DLPNO-CCSD(T)/CBS//B3LYP-D4 plus ωB97M-V/SMD solvation gives the aqueous cleavage of the Si-Si bond of SiH2(OH)-Si(OH)3 (a cluster model of silicon) by HF (3 further explicit waters, etchant at 1 mol/L, associative path) (remark: this method missed its lab check) a relative Gibbs energy of the pre-reactive complex (25 °C, separated reactants as zero) of 18.7 kJ mol⁻¹, a ΔG‡(TS1) relative to separated reactants (Si–F formation + 2 H transfers, 25 °C) of 90.4 kJ mol⁻¹, a G$_{rel}$ of the 1st intermediate (adduct, T = 25 °C, referenced to separated reactants) of 61.2 kJ mol⁻¹, a free energy of the Si–Si cleavage transition state TS2 at 25 °C relative to the reactants at infinite separation of 97.5 kJ mol⁻¹, a G(INT2) − G(separated reactants) at 25 °C (bond broken, new group on the center) of 85.0 kJ mol⁻¹ and a G(product complex) − G(separated reactants) at 25 °C of -120.5 kJ mol⁻¹.
LC-ωPBE-D3(BJ)/SMD//B3LYP-D4 predicts that the aqueous cleavage of the Y-O bond of Y(OH)2(H2O)-OSi(OH)3 (a cluster model of a silicate of Y) by HF2⁻ (3 further explicit waters, etchant at 1 mol/L, a path on which the metal first binds the new group) (remark: this method missed its lab check; the metal has fewer neighbors than in many solids, so may react far more easily than its film; the metal may hold too few waters; ωB97M-V's barriers on metals are below measured ones; forms with a further bridge, which can be much lower, were left out) has a Gibbs free energy barrier at 25 °C (largest rise from the reactants or any preceding minimum) of 41.4 kJ mol⁻¹ and a log10 of the Eyring rate constant per bond (s⁻¹) at 25 °C and 1 M etchant of 5.5.
r²SCAN-D4//ωB97X-D3(BJ) gives the gas-phase reaction MoCl5 + Si(OCH3)(OSiH3)3 → Mo(OSi(OSiH3)3)Cl4 + CH3Cl (second reactant: a molecular model of a methoxy group; surface modeled: silica) (remark: not checked against measurements) a 298 K reaction enthalpy of -61.5 kJ mol⁻¹.
r²SCAN+rVV10 predicts that a substrate-free HfO$_{2}$ film with a thickness of 8 cation layers, cut parallel to the (101) plane of the polar Pca21 crystal (top and bottom surfaces each with 3 adsorbed NH$_{3}$ per 36 Å² cell, polar direction c) (remark: not checked against measurements; it may have no barrier to the lower form; only metastable) has a mean M–(μ_1-NH$_{2}$) distance on the P− side of 2.09 Å, an average Bader charge of NH$_{2}$ coordinated to 1 cation on the negatively polarized surface of -0.62 e, a mean Bader charge of NH3 bound to no cations (at the polarization's negative face) of 0.01 e, a mean M–(μ_1-NH$_{3}$) distance on the P− side of 2.30 Å, an average Bader charge of NH$_{3}$ coordinated to 1 cation on the negatively polarized surface of 0.06 e and an average bond length d$_{avg}$ of O coordinated to 2 metal atoms at the surface with negative polarization charge of 1.98 Å.
PBE0-D3(BJ)//ωB97X-D3(BJ) predicts that vapor-phase Rh(CO)$_{3}$ splitting into neutral Rh(CO)$_{2}$ and CO fragments (remark: not checked against measurements) has a bond dissociation energy D_0 of 1.46 eV.
LDA predicts that the AbA BaB AbA configuration of a MoSe$_{2}$/WSe$_{2}$/MoSe$_{2}$ heterostack (bottom → top) (sites labeled bottom to top, uppercase for anions and lowercase for cations, strained to the same lattice parameter) (remark: not checked against measurements) has a calculated VBM–CBM gap of 1.0 eV.
optB88-vdW//rev-vdW-DF2 gives CH$_{3}$C(CH$_{2}$)CH$_{3}$ adsorbed on the Mo (111) facet (remark: the same calculation in rev-vdW-DF2 missed its lab check on binding energies) a ΔG of adsorption at 200 °C and a pressure of 10 Pa, harmonic adsorbate model of -0.07 eV, a ΔG of adsorption at 300 °C and a pressure of 10 Pa, harmonic adsorbate model of 0.20 eV and a ΔG of adsorption at 400 °C and a pressure of 10 Pa, harmonic adsorbate model of 0.46 eV.
r²SCAN+rVV10//rev-vdW-DF2 gives CCN(a) → CN(a) + C(a) on a tetragonal MoSi$_{2}$(112) slab terminated by Si (remark: not checked against measurements; the surface itself rearranges) a reaction energy for separately adsorbed reactants and products of 1.13 eV.
LAK on r²SCAN geometries gives a Ga atom (bonded to 4 O; 2.69 Å from the defect) at an O vacancy holding one H (charge +1; as H on metal; the missing O was bonded to 1 In and 2 Ga; nearest metals Ga at 1.8 Å, In at 2.3 Å, Ga at 2.7 Å, In at 3.6 Å and In at 3.6 Å) in a-InGaZnO (In:Ga:Zn = 4:1:1) (remark: such values missed their lab check; a learned potential made the glass) a NQCC C_Q for Ga-71 of 30.3 MHz.
PBEsol on HSE06 geometries gives a vacant gallium site (VGa) in wurtzite gallium mononitride (charge -2, spin 1/2, about Cs symmetry, nucleus: Ga with 4 N at 1.92 to 1.95 Å, 1.93 Å from the atom with the most spin) (remark: the isotropic part lacks core polarization) an isotropic hyperfine parameter a(⁶⁹Ga) of -69.8 MHz and an axial hyperfine coupling constant b of ⁶⁹Ga (with A∥ = a + 2b) of 2.88 MHz.
LAK on r²SCAN geometries predicts that an In atom (bonded to 5 O; 3.66 Å from the defect) at interstitial H (charge +1; as a hydroxyl; nearest metals Ga at 2.4 Å, Zn at 2.5 Å, Ga at 2.7 Å, Ga at 3.4 Å and Zn at 3.5 Å) in a-InGaZnO$_{4}$ at a low density of 5.24 g/cm³ (remark: such values missed their lab check, which had only other elements; a learned potential made the glass) has a C_Q(¹¹⁵In) of -377 MHz.
RPBE//r²SCAN+rVV10 predicts that the reaction H(surface) + HI(g) → I(surface) + H2(g) on partially I-substituted Si(111):H (one H per top Si atom, 7.8 H nm⁻² exchanged for I) (periodic surface cell, 1.15 nm² in area) (remark: r2SCAN+rVV10 missed its lab check on metals) has an avg. reaction energy, zero to current coverage of -0.19 eV and a mean ΔE$_{rxn}$ from 5.2 nm⁻² up to this coverage of 0.29 eV.
r²SCAN+rVV10 gives N atom adsorbed on an otherwise clean β-Mo$_{2}$N(001) slab (adsorbate density 0.69 nm^-2) (remark: the surface is metastable, as it has a lower form) a surface deformation energy of 0.65 eV, an E$_{int}$ between the deformed adsorbate and surface of -6.61 eV, a nonlocal dispersion component of E$_{ads}$ of -0.13 eV, a ΔE$_{ZPE}$ on adsorption of 0.07 eV and a maximum adsorbate vibrational wavenumber (harmonic approximation) of 437 cm⁻¹.
ωB97M-V//PBE0-D3(BJ) gives the gas-phase reaction ZrCl3(NEtMe) → ZrCl3 + NEtMe (remark: not checked against measurements) a bond dissociation enthalpy at 298 K of 373.0 kJ mol⁻¹, a ΔG (298 K, 1 bar) of 319 kJ mol⁻¹, a ΔG (500 K, 1 bar) of 281 kJ mol⁻¹ and a ΔG (700 K, 1 bar) of 245 kJ mol⁻¹.
ωB97M-V//ωB97X-D3(BJ) predicts that gas-phase cleavage of the parent ion FCO⁺ into the fragment ion CO⁺ and atomic F (remark: not checked against measurements) has an energy change on dissociation at 0 K of 6.37 eV.
rev-vdW-DF2 gives H2 adsorbed on Ni/Si-terminated NiSi(111) precovered with 10.4 Si per nm² (1.16 nm² cell) (remark: this method missed its lab check on clean surfaces) an adsorption energy ΔE$_{ads}$ (exothermic negative) of -0.08 eV and a ΔΔE_ads vs. clean surface (positive = weaker binding) of -0.01 eV.
r²SCAN-D4//ωB97X-D3(BJ) predicts that the gas-phase dissociation MoMe → Mo + CH3 (remark: not checked against measurements) has a bond dissociation energy D_0 of 1.94 eV.
ωB97M-V//ωB97X-D3(BJ) predicts that gaseous BH2(PH3) (name: dihydrido(phosphine)boron) has an E(cation//cation) − E(cation//neutral) of -0.27 eV.
r2SCAN predicts that cleavage through a sheet of Li on Cu sites in the (111) plane of copper (Fm-3m, no. 225) (1 Li per 4 primitive in-plane unit cells (planar density 4.52 × 10¹⁴ cm⁻²), electrically neutral cell, fracture plane between layers 2.06 Å apart, Li inside the crystal before fracture) has a QTAIM atomic charge q(Li) of 0.84 e, a minimum Li-Cu distance of 2.527 Å and a sheet-normal dilatation of 0.02 Å.
rev-vdW-DF2//r²SCAN+rVV10 predicts that an inhibitor layer of trimethoxy(phenyl)silane (bound by SiPh(OMe)3 → SiC8H11O2* + CH3O*) on bare TiN(100) (1.78 nm² cell) (remark: r2SCAN+rVV10 missed its lab check on layers' densities and losses) has an incremental reaction energy per molecule from 0 to 0.6 molecules per nm² of -1.77 eV.
r²SCAN on r²SCAN+rVV10 geometries gives the reaction Si-N + H2O → Si-OH + H-N of one molecule with one Si-N bond in amorphous silicon nitride with excess silicon and 13 at.% incorporated H (SiN:H, simulated as Si$_{52}$N$_{56}$H$_{16}$) (averaged over 3 representative bonds) (remark: barely checked against measurements; the glass is a bond-switching model; probably about 0.2 eV too low, to judge by coupled cluster on molecules; many such bonds gave no path; at some sites the attacked bond doesn't fully break; at some sites it includes the molecule's move from another atom, where it may react more easily) an E$_{act}$ with respect to the molecule's most favorable state next to the bond of 1.90 eV.
ωB97M-V//ωB97X-D3(BJ) gives YCl$_{2}$⁻ formation by electron attachment to gas-phase YFCl$_{2}$ with loss of a neutral fluorine atom (remark: not checked against measurements) a 0 K thermochemical limit for the reaction of 5.24 eV.
r²SCAN+rVV10 predicts that zb-AlN:Hf with Hf on 12.5% of cation sites and compensating cation vacancies on 4.17% (σ = 0, single SQS configuration, Al$_{40}$Hf$_{6}$N$_{48}$) has an average Bader charge of Hf of 2.36 e, an average Bader charge of Al of 2.49 e and an average Bader charge of N of -2.37 e.
a mean-field microkinetic model on RPBE//rev-vdW-DF2 (worse than guessing on published processes) predicts that thermal ALD of CoSi on Co/Si-terminated CoSi(100) from Co(CH2CHCH2)(CO)3, then SiHCl3, then H2 (doses: 10 Pa for 2 s then 100 Pa for 10 s then 100 Pa for 10 s, with 5 s purges) (remark: this model missed its lab check; growth from the precursor alone may be false; the model has no sink for the precursor's carbon, so any that stays limits growth; some by-products' volatility is assumed; no growth of CoSi, with solid C favoured; that may be false, as this functional puts deposition too far uphill) has a net number of Co atoms deposited per unit area per cycle at 100 °C of 0.0072 atoms/nm² and a net number of Si atoms deposited per unit area per cycle at 100 °C of 0.0073 atoms/nm².